DFT results

InGaP2(112) (P-4m2) [zincblende (110)] on top of Bi2GeO5(110) (Cmc2_1) by r2SCAN+rVV10 with HSE06 band edges (remark: this method missed its lab check) -> conduction band lineup (InGaP2 measured from Bi2GeO5) 0.56 eV
Ia-3 La2O3(110) on Fm-3m PbS(110) by r2SCAN+rVV10 with HSE06 band edges (remark: this method missed its lab check) -> conduction band lineup (La2O3 measured from PbS) 2.35 eV
PdSe2(001) (Pbca) on top of Cu2ZnSiTe4(001) (I-42m) by r2SCAN+rVV10 with HSE06 band edges -> conduction band lineup (PdSe2 measured from Cu2ZnSiTe4) -0.47 eV
SrMg2Bi2(0001) (P-3m1) on top of BiTaO4(010) (Pnna) by r2SCAN+rVV10 with HSE06 band edges (remark: this method missed its lab check) -> conduction band lineup (SrMg2Bi2 measured from BiTaO4) -0.33 eV